crystal & system & theory & remark & result \\
\hline
HfO2-on-SiO2 dielectric stack on the (110) surface of silicon & O atom (bonded to 2 Si at 1.57 to 1.59 Å with an angle of 161°; 2.3 Å from the defect's centre; 0.2 Å into the amorphous HfO2 from the SiO2/HfO2 interface nearest the channel's lower face) at interstitial H (charge -1; 0.3 Å into the amorphous HfO2 from the SiO2/HfO2 interface nearest the channel's lower face) in a stack & r2SCAN ΔSCF on HSE06 geometries & atoms' shifts narrowly missed their lab check; one small model of the interface & O 1s binding energy shift with respect to the same atom without the defect -0.87 eV \\
amorphous In-Zn mixed oxide with a molar In-to-Zn ratio of 1:5 & O atom (neighbours Zn at 1.96 Å (which has 4 O), Zn at 2.01 Å (5 O), Zn at 2.06 Å (5 O), In at 2.11 Å (4 O); 2.49 Å from the defect) at interstitial H (charge -1; as H on metal; nearest metals Zn at 1.7 Å, In at 1.9 Å, Zn at 2.7 Å, Zn at 2.8 Å and Zn at 3.0 Å) & r2SCAN ΔSCF & not checked against measurements; a learned potential made the glass; usually not the lowest form at this charge; includes a lasting rearrangement of the glass; without the cell's charged background, about 0.2 eV higher per unit of positive charge & O 1s XPS binding energy shift vs. the mean over O atoms in the defect-free film -0.45 eV \\
amorphous In-Ga-Zn oxide (In:Ga:Zn = 1:3:2) & O atom (neighbours Ga at 1.81 Å (which has 5 O), Zn at 1.87 Å (5 O), Zn at 2.01 Å (4 O); 3.03 Å from the defect) at an O vacancy holding one H (charge +1; as H on metal; the missing O was bonded to 3 Ga; nearest metals Ga at 1.8 Å, Ga at 1.8 Å, Ga at 3.3 Å, Ga at 3.4 Å and Ga at 3.4 Å) & HSE06 ΔSCF on r2SCAN geometries & not checked against measurements; a learned potential made the glass; without the cell's charged background, about 0.2 eV higher per unit of positive charge & O 1s XPS binding energy shift vs. the mean over O atoms in the defect-free film -0.90 eV \\
fluorinated hexagonal (wurtzite) ZnO(10-10) with a surface F density of 11.9 nm⁻² & O atom (bonded to C, and to Zn of the surface; accepting an H bond from O) of intact adsorbed hexafluoroacetylacetone (enol), surface concentration Γ = 0.75 nm⁻² & HSE06 ΔSCF on r2SCAN+rVV10 geometries & not checked against measurements; the surface is metastable, as it has a lower form; at best metastable, as a reacted form is lower; a bond of the surface opens; less sure, as electrons probably drifted into a level that the hole pulls down & O 1s binding energy shift with respect to O bonded to C in Hhfac vapor 0.61 eV \\